Computed values

| formula | case | method | remark | Fermi level above the amorphous In2O3 VBM at which charge states +2 and +1 have equal formation energy [eV] |
|---|---|---|---|---|
| Ge on In's site near the interface of amorphous HfO2 on amorphous In2O3 | 3.1 Å into the amorphous In2O3 from interface 1 | HSE | one site in one model; a metastable level; the glass itself may hold the carrier; includes a wider rearrangement of the stack; this method missed its lab check | 0.81 |